DFT results

crystal  symmetry  method  result
tetragonal Ba2Pd4BiAs3  P-4m2  r2SCAN  imaginary part of the interband dielectric function at 3 eV 7.4; imaginary part of the interband dielectric function at 5 eV 7.6
Nb2MoRh9  P4/mmm  r2SCAN  imaginary part of the interband dielectric function at 3 eV 32; imaginary part of the interband dielectric function at 5 eV 7.5
tetragonal La2YInN  P4/mmm  r2SCAN+rVV10  imaginary part of the interband dielectric function at 0.5 eV 2.5; imaginary part of the interband dielectric function at 0.75 eV 8.9; imaginary part of the interband dielectric function at 1 eV 20; imaginary part of the interband dielectric function at 1.25 eV 24; imaginary part of the interband dielectric function at 1.5 eV 36; imaginary part of the interband dielectric function at 2 eV 16
hexagonal TbCo6Ge6  P6/mmm  r2SCAN  imaginary part of the interband dielectric function at 3 eV 14; imaginary part of the interband dielectric function at 5 eV 14
tetragonal LaTa2Ru3  P4/mmm  r2SCAN  imaginary part of the interband dielectric function at 0.5 eV 37; imaginary part of the interband dielectric function at 0.75 eV 24; imaginary part of the interband dielectric function at 1 eV 32; imaginary part of the interband dielectric function at 1.25 eV 27; imaginary part of the interband dielectric function at 1.5 eV 27; imaginary part of the interband dielectric function at 2 eV 29
cubic TiNbVMo  F-43m  r2SCAN  imaginary part of the interband dielectric function at 0.5 eV 85; imaginary part of the interband dielectric function at 0.75 eV 54; imaginary part of the interband dielectric function at 1 eV 51; imaginary part of the interband dielectric function at 1.25 eV 46; imaginary part of the interband dielectric function at 1.5 eV 29; imaginary part of the interband dielectric function at 2 eV 21
tetragonal Zr4AgAu3  P4mm  r2SCAN  imaginary part of the interband dielectric function at 0.5 eV 9.0; imaginary part of the interband dielectric function at 0.75 eV 10; imaginary part of the interband dielectric function at 1 eV 25; imaginary part of the interband dielectric function at 1.25 eV 29; imaginary part of the interband dielectric function at 1.5 eV 25; imaginary part of the interband dielectric function at 2 eV 24
tetragonal PrCu2Ge2  I4/mmm  r2SCAN  imaginary part of the interband dielectric function at 0.5 eV 12; imaginary part of the interband dielectric function at 0.75 eV 15; imaginary part of the interband dielectric function at 1 eV 24; imaginary part of the interband dielectric function at 1.25 eV 24; imaginary part of the interband dielectric function at 1.5 eV 20; imaginary part of the interband dielectric function at 2 eV 16
hexagonal DyCuPb  P63mc  r2SCAN  imaginary part of the interband dielectric function at 0.5 eV 2.0; imaginary part of the interband dielectric function at 0.75 eV 4.3; imaginary part of the interband dielectric function at 1 eV 22; imaginary part of the interband dielectric function at 1.25 eV 18; imaginary part of the interband dielectric function at 1.5 eV 18; imaginary part of the interband dielectric function at 2 eV 35
tetragonal Ca4Au5In  P4/mmm  r2SCAN  imaginary part of the interband dielectric function at 0.5 eV 68; imaginary part of the interband dielectric function at 0.75 eV 52; imaginary part of the interband dielectric function at 1 eV 27; imaginary part of the interband dielectric function at 1.25 eV 16; imaginary part of the interband dielectric function at 1.5 eV 11; imaginary part of the interband dielectric function at 2 eV 9.2
hexagonal RbPaPo3  P63/mmc  r2SCAN+rVV10  imaginary part of the interband dielectric function at 3 eV 6.0; imaginary part of the interband dielectric function at 5 eV 5.8
orthorhombic Li2Y2Ge3  Cmcm  r2SCAN  imaginary part of the interband dielectric function at 3 eV 15; imaginary part of the interband dielectric function at 5 eV 9.4